| Compound | Case | Functional | Remark | Result |
|---|---|---|---|---|
| SiH₂OCH₃ adsorbate on TaSi₂(101̄2), Si-terminated | - | optB88-vdW//rev-vdW-DF2 | the same calculation in rev-vdW-DF2 missed its lab check; the surface itself rearranges | formation energy (against CH4(g), H2O(g), SiH4(g) and H2(g)) -0.87 eV |
| CCHN on Al/Ni-terminated NiAl(110) | - | optB88-vdW//rev-vdW-DF2 | the same calculation in rev-vdW-DF2 missed its lab check | formation energy (against CH4(g), NH3(g) and H2(g)) 3.53 eV |
| CH₃CC adsorbate on Ru(101̄5) | - | rev-vdW-DF2 | this method missed its lab check | formation energy (against CH4(g) and H2(g)) 1.69 eV |
| CH3CH adsorbed on Si-terminated IrSi(011) (axes b < a < c) | - | r2SCAN+rVV10//rev-vdW-DF2 | the same calculation in rev-vdW-DF2 missed its lab check | formation energy (against CH4(g) and H2(g)) 1.20 eV |
| BBB adsorbate on NbSi₂(101̄2), Si-terminated | - | optB88-vdW//rev-vdW-DF2 | the same calculation in rev-vdW-DF2 missed its lab check; the surface itself rearranges | formation energy (against BH3(g) and H2(g)) -2.21 eV |
| Ta(NH₃)F₅ adsorbed on the nitrogen-terminated (101̄1) face of epsilon-phase TaN | - | optB88-vdW//rev-vdW-DF2 | the same calculation in rev-vdW-DF2 missed its lab check; some starts fell apart, so it may be short-lived | formation energy (against Ta(s), HF(g), NH3(g) and H2(g)) -10.44 eV |
| one extra H2O molecule (intact or dissociated into two OH groups) in amorphous In-Ga-Zn-O (In:Ga:Zn = 3:2:1) | at a site beside a void where it rests at charge 0 as two hydroxyls, with O bonded to Ga at 1.85 Å, In at 2.07 Å, and O bonded to Ga at 1.98 Å, In at 2.22 Å, In at 2.53 Å, Fermi level at the conduction band minimum, against water vapour | DD-PBE0 | a learned potential made the glass; not checked against measurements, and a related check on crystals missed; without dispersion; one site in one model | formation energy (charge 0) -0.51 eV |
| atomic hydrogen adsorbed on rhodium (111) with carbon preadsorbed at 4.0 atoms/nm² | slab area 1.01 × 10⁻¹⁴ cm² per cell | optB88-vdW//rev-vdW-DF2 | the same calculation in rev-vdW-DF2 missed its lab check on clean surfaces | formation energy (against H2(g)) -0.35 eV; change in adsorption energy from the clean surface (positive if weaker) 0.11 eV |
| Ir(CH2CHCH)(CO)3 adsorbed on Ir(111) | - | r2SCAN+rVV10//rev-vdW-DF2 | the same calculation in rev-vdW-DF2 missed its lab check; some starts fell apart, so it may be short-lived | formation energy (against Ir(s), CH4(g), H2O(g) and H2(g)) 6.92 eV |
| CNH adsorbate on γ-phase TiAl(110) with Al termination | - | r2SCAN+rVV10//rev-vdW-DF2 | the same calculation in rev-vdW-DF2 missed its lab check; the slab's lower magnetic state isn't used | formation energy (against CH4(g), NH3(g) and H2(g)) 1.39 eV |
| O_i in low-density a-InGaZnO₄ (ρ = 4.75 g/cm³) | at a site where it rests at charge 0 as a peroxide ion, with O bonded to Ga at 1.90 Å, In at 2.28 Å, and O bonded to Zn at 2.15 Å, In at 2.25 Å, In at 2.26 Å, Fermi level at the conduction band minimum, against ½O2 | HSE06 | a learned potential made the glass; not checked against measurements, and a related check on crystals missed; a single hole may be bound too weakly; one site in one model | formation energy (charge -1) 0.16 eV |
| MoO(OH) bound to the silicon-terminated (101̄1) face of hexagonal-phase MoSi₂ | - | RPBE//rev-vdW-DF2 | the same calculation in rev-vdW-DF2 missed its lab check | formation energy (against Mo(s), H2O(g) and H2(g)) -0.96 eV |
| N_O defect in amorphous In₂O₃ | site: O, original bonds: In 2.17/2.18/2.29/2.37 Å, Fermi level: CBM, reference states: ½N₂ and ½O₂ | HISS | a learned potential made the glass; not checked against measurements, and a related check on crystals missed; a single hole may be bound too weakly; one site in one model | formation energy (charge 0) 4.67 eV |
| N_O in amorphous In-Zn oxide (In:Zn = 1:2) | O site originally coordinated by two Zn (2.02, 2.04 Å) and two In (2.09, 2.16 Å), Fermi level at the CBM, relative to ½N₂ and ½O₂ | r2SCAN | a learned potential made the glass; not checked against measurements, and a related check on crystals missed; one site in one model | formation energy (charge +1) 5.14 eV |
| F_O in amorphous In-Ga-Zn-O (In:Ga:Zn = 2:1:1) | O site, originally CN = 3 with r(O–In) = 2.02, 2.06, 2.12 Å, E_C − E_F = 0, w.r.t. ½F₂ and ½O₂ | DD-PBE0 | a learned potential made the glass; not checked against measurements; one site in one model | formation energy (charge +1) -1.12 eV |
| Ti(NH₂)F₂ on N/Ti-terminated TiN(100) | - | RPBE//rev-vdW-DF2 | the same calculation in rev-vdW-DF2 missed its lab check | formation energy (against Ti(s), HF(g), NH3(g) and H2(g)) -3.89 eV |
| CH₃NHCH₂ adsorbate on Mo(110) | - | rev-vdW-DF2 | this method missed its lab check | formation energy (against CH4(g), NH3(g) and H2(g)) 0.63 eV |
| near-interface O vacancy in Al₂O₃/4H-SiC(0001) | 0.8 Å into the amorphous Al2O3 from interface 1, the Si face, (0001), of 4H-SiC against Al2O3, at a site bonded to 1 Al + 1 Si, Fermi level at the VBM of 4H-SiC, against O2 molecules | HSE06 | one site in one model; includes a wider rearrangement of the stack; not checked against measurements | formation energy (charge 0) 5.49 eV |
| Al(C₂H₅)₃Cl adsorbate on RuAl(100), Al-terminated | - | r2SCAN+rVV10//rev-vdW-DF2 | the same calculation in rev-vdW-DF2 missed its lab check; a pose with a barely broken bond is lower; some starts fell apart, so it may be short-lived | formation energy (against Al(s), CH4(g), HCl(g) and H2(g)) 1.46 eV |
| one added water molecule (whole or as two hydroxyls) in amorphous In-Ga-Zn oxide (In:Ga:Zn = 1:1:4) | at a site beside a void where it rests at charge 0 as two hydroxyls, with O bonded to Zn at 2.11 Å, In at 2.26 Å, and O bonded to Zn at 1.97 Å, Zn at 2.08 Å, Zn at 2.18 Å, Fermi level at the conduction band minimum, against water vapour | HSE06 (relaxed in HSE06) | a learned potential made the glass; not checked against measurements, and a related check on crystals missed; without dispersion; one site in one model; includes a lasting rearrangement of the glass | formation energy (charge 0) -0.87 eV |
| near-interfacial H_i defect in an a-SiO₂/a-InGaZnO₄ stack | d = 6.0 Å from interface 2 into a-InGaZnO₄, bonding: 1 O (q = +1), 1 In + 1 Zn (q = -1), E_F = VBM of a-InGaZnO₄, reference: molecular H₂ | HSE06 | one site in one model; not converged with the cell's size; not checked against measurements | formation energy (charge -1) 4.10 eV |
| interstitial Cl in a non-crystalline In-Ga-Zn mixed oxide (In:Ga:Zn = 5:1:6 by moles of metal) | at a site where it rests at charge -1 as a chloride ion, with Cl bonded to Zn at 2.42 Å, Ga at 2.69 Å, Zn at 2.75 Å, In at 2.85 Å, Fermi level at the conduction band minimum, against ½Cl2 | r2SCAN | a learned potential made the glass; not checked against measurements; one site in one model | formation energy (charge -1) -1.04 eV |
| CH₃CH₂CH₂ on Co/Si-terminated CoSi(100) | - | optB88-vdW//rev-vdW-DF2 | the same calculation in rev-vdW-DF2 missed its lab check | formation energy (against CH4(g) and H2(g)) 1.18 eV |
| Ga vacancy near the interface of Al2O3 on GaN(0001) | 4.2 Å into the GaN from interface 2, the N face, (000-1), of GaN against Al2O3, at a site bonded to 4 N, Fermi level at the VBM of GaN, against α-Ga | r2SCAN | one site in one model; not checked against measurements | formation energy (charge 0) 7.44 eV; formation energy (charge -1) 8.42 eV; formation energy (charge -2) 9.74 eV; formation energy (charge -3) 11.47 eV |
| N on O's site in amorphous Ga-Zn oxide (Ga:Zn = 1:1) | at an O site originally bonded to Ga at 1.79 Å, Zn at 1.90 Å, Zn at 1.95 Å, Fermi level at the conduction band minimum, against ½N2 and ½O2 | r2SCAN | a learned potential made the glass; not checked against measurements, and a related check on crystals missed; one site in one model; includes a lasting rearrangement of the glass | formation energy (charge +1) 5.60 eV |
| CCHCHCO adsorbate on Ni(111) | - | r2SCAN+rVV10//rev-vdW-DF2 | the same calculation in rev-vdW-DF2 missed its lab check | formation energy (against CH4(g), H2O(g) and H2(g)) 5.72 eV |
| ring-C6 adsorbed on Al-terminated θ-CuAl2(001) | ring-C6: a ring of bare carbon atoms | rev-vdW-DF2 | this method missed its lab check; the surface itself rearranges | formation energy (against CH4(g) and H2(g)) 11.51 eV |
| Al(CH3)Cp adsorbed on Al-terminated Al3Ta(110) | - | rev-vdW-DF2 | this method missed its lab check | formation energy (against Al(s), CH4(g) and H2(g)) 5.42 eV |
| SiCl2N(C(CH3)(NCH(CH3)2))(CH(CH3)2) adsorbed on Si-terminated CoSi2(111) | - | rev-vdW-DF2 | this method missed its lab check | formation energy (against CH4(g), NH3(g), SiH4(g), HCl(g) and H2(g)) 2.72 eV |
| O at an interstitial site in amorphous In-Ga oxide (In:Ga = 1:1 at. ratio) | at a site where it rests at charge 0 as a peroxide ion, with O bonded to Ga at 1.93 Å, Ga at 1.94 Å, and O bonded to Ga at 1.98 Å, In at 2.15 Å, Fermi level at the conduction band minimum, against ½O2 | HSE06 | a learned potential made the glass; not checked against measurements, and a related check on crystals missed; a single hole may be bound too weakly; one site in one model; includes a lasting rearrangement of the glass | formation energy (charge -1) 0.04 eV |
| N_O in amorphous Ga-Zn oxide (Ga:Zn = 1:5) | site: O, original bonds: Zn 1.89/1.94/1.96/2.19 Å, Fermi level: CBM, reference states: ½N₂ and ½O₂ | r2SCAN | a learned potential made the glass; not checked against measurements, and a related check on crystals missed; a single hole may be bound too weakly; one site in one model | formation energy (charge 0) 4.24 eV |
| CCHCHCC on Al/Ir-terminated IrAl(110) | - | RPBE//rev-vdW-DF2 | the same calculation in rev-vdW-DF2 missed its lab check | formation energy (against CH4(g) and H2(g)) 8.42 eV |